DFT results

RbKSb2S4 [#5], Sn_Sb (site 2 of 2), substituted fraction x = 1/8; SevenNet-l3i5 (machine-learned potential); substitution energy: 0.00 eV
TiPd2Sb [P4/mmm], Ge substituting for Sb, 1 in 8; DFT (PBEsol); substitution energy: 0.06 eV
chalcopyrite AgInS2, Zr_Ag, substituted fraction x = 1/10; DFT (LDA) (remark: doubtful: it includes the strain energy of another functional's geometry); substitution energy: -0.05 eV
NbSnS3Se [#156], Sb_Sn (next to 6 S), substituted fraction x = 1/6; rVV10; substitution energy: 1.00 eV
Ta3B4 [#71], Mo_Ta (12-fold site), substituted fraction x = 1/15; rev-vdW-DF2 (remark: doubtful: it includes the strain energy of another functional's geometry); substitution energy: 1.26 eV
cubic TiAl3, Hg_Al, substituted fraction x = 1/24; rVV10 (remark: doubtful: it includes the strain energy of another functional's geometry); substitution energy: 0.87 eV
LuPtAs [#194], Ni_Pt, substituted fraction x = 1/12; r2SCAN+rVV10; substitution energy: 0.51 eV
orthorhombic SrCuO2, Sc_Sr, substituted fraction x = 1/8; SevenNet-l3i5 (machine-learned potential); substitution energy: -1.00 eV